Q: What does r2SCAN+rVV10 give for the (130) surface of Hf3ZnN [Cmcm]?
A: The electron work function is 3.99 eV.

Q: What does PBEsol give for the (101) face of CoNb4Si [#124] (no spin)?
A: The electron work function is 4.16 eV.

Q: What does r2SCAN give for the (010) face of Au2Cu8Si [#12]?
A: The electron work function is 4.69 eV.

Task: estimate the r2SCAN+rVV10 result for the (0001) face of Ta3RhS6 [#182].
Answer: electron work function 4.75 eV

Q: What does r2SCAN give for the (011) face of AlMn5Ti6 [#71]?
A: The electron work function is 3.64 eV.

Task: estimate the r2SCAN result for the (02-21) face of Au4La3 [#148].
Answer: electron work function 2.82 eV

Task: estimate the r2SCAN result for the (111) face of IrNi2V [#123].
Answer: electron work function 5.22 eV

Q: What does r2SCAN+rVV10 give for the (0001) face of GeSiTe3 [#162]?
A: The electron work function is 5.10 eV.

Task: estimate the r2SCAN+rVV10 result for the (10-1) face of AgLa4Te3 [#13].
Answer: electron work function 2.95 eV

Q: What does PBEsol give for the (10-13) face of Ni3Ta4 [#191] (no spin)?
A: The electron work function is 4.24 eV.

Task: estimate the r2SCAN result for the (10-10) surface of Mn2Al5 [P63/mmc].
Answer: electron work function 4.33 eV

Q: What does r2SCAN give for the (111) face of Pt3Li [#221]?
A: The electron work function is 4.90 eV.

Q: What does r2SCAN give for the (112) surface of ThPt2Al2 [P4/nmm]?
A: The electron work function is 3.88 eV.

Q: What does r2SCAN give for the (100) face of PdBaSi3 [#107]?
A: The electron work function is 3.46 eV.

Task: estimate the r2SCAN result for the (010) surface of WIr2 [Pnma].
Answer: electron work function 5.21 eV

Task: estimate the r2SCAN result for the (001) face of Rh3B [#63].
Answer: electron work function 4.28 eV

Task: estimate the r2SCAN+rVV10 result for the (151) face of ScGe3 [#63].
Answer: electron work function 4.49 eV

Q: What does r2SCAN give for the (103) face of Co2USi2 [#139]?
A: The electron work function is 4.00 eV.

Task: estimate the r2SCAN result for the (001) surface of Mn5B3 [I4/mcm].
Answer: electron work function 4.60 eV

Q: What does r2SCAN give for the (001) face of WTa2 [#139]?
A: The electron work function is 3.97 eV.

Q: What does r2SCAN give for the (0001) face of V2C [#164]?
A: The electron work function is 4.77 eV.

Task: estimate the r2SCAN result for the (201) surface of La2Al2Sn [P4/mbm].
Answer: electron work function 3.44 eV

Q: What does r2SCAN give for the (001) face of ordered Mg0.5Zn0.5 [#51]?
A: The electron work function is 3.67 eV.

Q: What does r2SCAN+rVV10 give for the (10-11) face of Pd3Ca2Ge [#166]?
A: The electron work function is 2.91 eV.

Q: What does r2SCAN give for the (001) face of AuNiHf [#62] (no spin)?
A: The electron work function is 4.74 eV.

Q: What does r2SCAN+rVV10 give for the (11-2) face of Ga2Bi5O12 [#12]?
A: The electron work function is 5.84 eV.

Q: What does r2SCAN+rVV10 give for the (130) face of La5PbTe4 [#87]?
A: The electron work function is 2.95 eV.

Task: estimate the r2SCAN result for the (010) surface of Pt3CuAl [Cmcm].
Answer: electron work function 5.46 eV

Q: What does PBEsol give for the (130) surface of Nb3AlC [Cmcm]?
A: The electron work function is 4.42 eV.

Q: What does r2SCAN give for the (210) face of Al2Zr3N [#213]?
A: The electron work function is 3.61 eV.

Q: What does r2SCAN give for the (311) face of Ti2Hf [#63]?
A: The electron work function is 3.98 eV.

Q: What does r2SCAN give for the (211) face of IrTiHf [#74]?
A: The electron work function is 4.07 eV.